Calculated properties

compound & symmetry & case & method & remark & result \\
\hline
monoclinic Y$_{7}$Th$_{2}$C$_{3}$N$_{3}$F$_{6}$ & No. 8 & - & r²SCAN & - & magnetization M 0.00 Bohr magnetons per atom \\
tetragonal Ca$_{4}$Mg$_{5}$V$_{6}$O$_{24}$ & No. 98 & - & HSE06 & - & atomic volume 12.1 Å3/atom \\
orthorhombic Ba$_{2}$Cd$_{3}$O$_{5}$ & No. 71 & - & r²SCAN & - & rigidity modulus 40 GPa; elastic modulus 105 GPa \\
orthorhombic NaRhSn & No. 62 & (101) facet & RPBE & - & E$_{ad}$ of O using RPBE 0.31 eV; adsorption energy of CO calculated with the RPBE functional -1.89 eV; relative adsorption energy E$_{ad}$(O) − E$_{ad}$(CO) at the RPBE level 2.20 eV \\
Ca9Sn7Se16 & Pm-3n & - & r2SCAN+rVV10 & - & mass density 4.81 g/cm3; cohesive energy (E$_{coh}$) 4.22 eV/atom \\
Mg3Hf4TiN8 & P-4m2 & - & revTPSS & - & mass density 8.98 g/cm3; DOS at E$_{F}$ 0.16 per eV per atom \\
monoclinic CsAlTe$_{2}$ & No. 15 & - & an optimally tuned hybrid (PBE-based, with a spin-orbit correction) & - & calculated smallest vertical gap minus fundamental gap at the optimally tuned hybrid level 0.00 eV \\
triclinic LiScHf$_{4}$Zr$_{15}$O$_{39}$ & No. 1 & (100) facet & r²SCAN & - & surface energy σ 1.31 J/m2 \\
Hf2Os3Si & P63/mmc & - & r²SCAN & - & rigidity modulus 62 GPa; elastic modulus 173 GPa \\
rhombohedral Sm$_{2}$Mg$_{2}$NiCuBi$_{4}$ & No. 160 & (01$\bar{1}$5) facet, treated as non-magnetic & r2SCAN+rVV10 & - & surface energy σ 0.90 J/m2 \\
orthorhombic LiNi$_{4}$Zn$_{4}$GaGe$_{2}$ & No. 74 & - & RPBE & −1.17 eV and −1.45 eV on other faces & adsorption energy of CO calculated with the RPBE functional -1.11 eV \\
rhombohedral Mg$_{4}$Pd$_{5}$Sb$_{4}$ & No. 160 & (0001) facet & RPBE & - & E$_{ad}$ of H using RPBE 0.14 eV \\
CaPbN & P4/nmm & - & r2SCAN+rVV10 & - & formation energy from the elements -0.61 eV/atom \\
D022 niobium trialuminide & - & - & r2SCAN+rVV10 & - & magnetization M 0.00 Bohr magnetons per atom \\
monoclinic Cu$_{2}$ZnSiTeSe$_{3}$ & No. 8 & (010) facet & r²SCAN & on (010), next to Cu & kinetic barrier to dissociation of surface-bound CH$_{4}$ with the r2SCAN meta-GGA 1.33 eV; energy barrier for dissociating gaseous CH$_{4}$ on the surface (r²SCAN) 1.22 eV; r2SCAN TS energy for CH$_{4}$ dissociation relative to the gas-phase molecule and clean surface 1.22 eV \\
CsSeS & C2/c & - & r2SCAN+rVV10 & - & formation energy from the elements -0.81 eV/atom \\
tetragonal Mg$_{2}$HfSe$_{4}$ & No. 91 & - & r2SCAN+rVV10 & - & rigidity modulus 22 GPa; elastic modulus 60 GPa \\
Hg11Cd9Te4S16 & P-4 & - & HSE06 & - & calculated minimum vertical gap between the valence and conduction bands 0.87 eV; calculated band gap including spin-orbit coupling 0.74 eV \\
η-AuSn4 & Ccce & - & HSE06 & - & calculated VBM–CBM gap 0.00 eV \\
monoclinic LiMgCdGaO$_{4}$ & No. 10 & - & G0W0 from r2SCAN & - & calculated smallest vertical QP gap minus fundamental QP gap (G₀W₀ without e–h interaction) 0.25 eV \\
VFeRuAl & F-43m & (110) surface, no spin & r²SCAN & - & surface energy σ 3.05 J/m2 \\
KAs & P212121 & - & r2SCAN+rVV10 & - & magnetization M 0.00 Bohr magnetons per atom \\
Cu6MnHfSb6F42 & R-3 & - & r2SCANh & - & calculated VBM–CBM gap 0.82 eV \\
trigonal Al$_{2}$V$_{4}$O$_{9}$ & No. 165 & - & HSE06 & - & formation energy from the elements -2.87 eV/atom \\